B2GP-PLYP-D3(BJ)//ωB97X-D3(BJ) predicts that the gas-phase ion-pair formation e⁻ + Ru(EtCp)Me(CO)2 → Ru(EtCp)(CO)2⁺ (rearranged) + CH3⁻ + e⁻ (remark: not checked against measurements) has a 0 K thermochemical limit for the reaction of 9.08 eV.